Crystal; Space group; System; Theory; Remark; Total-energy difference E − E_P4mm [meV atom⁻¹]
cubic PbTiO3; Pm-3m; started as Pmmm; GGA-PBE; -; 41.07
rhombohedral barium titanate; -; -; PET-OMat-S (machine-learned potential); -; -3.63
Ba2ZrTiO6; Fm-3m; -; GGA-PBEsol; -; -1.17
CuPt-ordered In2AsSb; -; -; TPSS; doubtful: it includes the strain energy of another functional's geometry; -116.7
cubic strontium titanate; Pm-3m; initial space group: Pm-3m; r²SCAN; doubtful: it includes the strain energy of another functional's geometry; 0.07
cubic lead zirconate; -; initial space group: Pm-3m; GGA-PBEsol; -; 36.86
copper indium oxide; Pna21; -; GGA-PBE; -; -221.1
cubic perovskite calcium titanate; -; -; rigid-ion Morse (force field); -; 0.00
NaBiO2; P63/mmc; -; MACE-MPA-0 (machine-learned potential); -; 75.29
Pb2SnTiO6; Fm-3m; -; MACE-MPA-0 (machine-learned potential); -; 21.52